Simulation summary

CuPd<sub>4</sub>In in No. 65; PBEsol; density of states within about 0.2 eV of the Fermi level 0.438 states/eV per atom; shear modulus (Hill average) 54.73 GPa; Young's modulus (Hill average) 148.8 GPa; Poisson's ratio (Hill average) 0.359; longitudinal speed of sound in a polycrystal 4.691 km/s; transverse speed of sound in a polycrystal 2.199 km/s
Cs<sub>2</sub>RhI<sub>5</sub> in No. 123; SCAN+rVV10 (remark: doubtful); density of states within about 0.2 eV of the Fermi level 0.978 states/eV per atom
HfFePd<sub>6</sub> in No. 123, -1.6% biaxial strain in the (001) plane; HSE06; density of states within about 0.2 eV of the Fermi level 0.201 states/eV per atom; spin polarisation near the Fermi level -0.52 %; largest spin moment on one atom 3.901 μB
WPd<sub>3</sub>Rh<sub>5</sub> in No. 44; HSEsol; density of states within about 0.2 eV of the Fermi level 0.664 states/eV per atom